Simulation summary

NH4VP2O7 (No. 14) by r2SCAN+U → principal EFG component V_zz at the N site 0.96 ×10²¹ V/m², N quadrupolar asymmetry parameter η_Q 0.86, size of the N NMR quadrupolar coupling C_Q 0.477 MHz, position of the highest-frequency peak in the nitrogen NQR spectrum 0.461 MHz, principal EFG component V_zz at the V site -8.39 ×10²¹ V/m², V quadrupolar asymmetry parameter η_Q 0.02
LiMnInF6 (No. 102) by r2SCAN+U → manganese 3d occupation number per atom 5.1, DOS-weighted average of E − E_VBM over occupied Mn 3d states -1.70 eV, indium 5s occupation number per atom 0.4, DOS-weighted average of E − E_VBM over occupied In 5s states -6.87 eV, indium 5p occupation number per atom 0.5, DOS-weighted average of E − E_VBM over occupied In 5p states -5.29 eV